{"compound": "ZrSn2GeSi2N8", "space_group": "Pm", "system": "-4.5% uniaxial strain along [001], other dimensions held", "method": "DFT (LDA)", "remark": "doubtful", "hole effective mass mh* harmonically averaged over directions [m₀]": 1.591}